Simulation summary

* a single Cl adatom on Ag(100): r²SCAN+rVV10 (remark: this method missed its lab check on barriers) E_a for hopping along the fast-diffusion direction 0.155 eV
* isolated Co atom on Rh(111) precovered with 1/4 monolayer of C: RPBE (remark: not checked against measurements; the added element's arrangement is assumed) E_a for hopping along the fast-diffusion direction 1.455 eV